Computed values

| Formula | Symmetry | Method | Correction by diffusion Monte Carlo to the cohesive energy [eV per atom] |
|---|---|---|---|
| BaSr2O3 | No. 164 | diffusion Monte Carlo on cohesion (with LDA's fixed nodes, against r²SCAN) | -0.10 |
| Si2O3F2 | No. 150 | diffusion Monte Carlo on cohesion (with LDA's fixed nodes, against r²SCAN) | 0.05 |
| zincblende BP | - | diffusion Monte Carlo on cohesion (with LDA's fixed nodes, against r²SCAN+rVV10) | -0.25 |
| CaCl2F8 | P4/mcc | diffusion Monte Carlo on cohesion (with LDA's fixed nodes, against r²SCAN) | -0.26 |
| Cs7(CN)Br6 | Cm | diffusion Monte Carlo on cohesion (with LDA's fixed nodes, against r²SCAN) | 0.11 |
| rocksalt BaSe | No. 225 | diffusion Monte Carlo on cohesion (with LDA's fixed nodes, against r²SCAN) | -0.03 |
| inverse perovskite Ba3SiO | - | diffusion Monte Carlo on cohesion (with LDA's fixed nodes, against r²SCAN) | -0.21 |
| B3 BeSe | - | diffusion Monte Carlo on cohesion (with LDA's fixed nodes, against r²SCAN) | -0.14 |
| Ca2C3 | No. 12 | diffusion Monte Carlo on cohesion (with LDA's fixed nodes, against r²SCAN+rVV10) | -0.33 |
| rhombohedral Al4C3 | - | diffusion Monte Carlo on cohesion (with LDA's fixed nodes, against r²SCAN+rVV10) | -0.17 |
| Ca3Al2As4 | No. 58 | diffusion Monte Carlo on cohesion (with LDA's fixed nodes, against r²SCAN+rVV10) | -0.36 |
| SrI2 | No. 136 | diffusion Monte Carlo on cohesion (with LDA's fixed nodes, against r²SCAN) | 0.09 |
| Te3SeO12 | No. 148 | diffusion Monte Carlo on cohesion (with LDA's fixed nodes, against r²SCAN+rVV10) | -0.47 |
| Cs8TeSe3 | No. 221 | diffusion Monte Carlo on cohesion (with LDA's fixed nodes, against r²SCAN) | 0.17 |
| Cs3Ba2Be3F13 | No. 176 | diffusion Monte Carlo on cohesion (with LDA's fixed nodes, against r²SCAN) | 0.02 |
| Cs4(CN)I3 | No. 160 | diffusion Monte Carlo on cohesion (with LDA's fixed nodes, against r²SCAN) | 0.12 |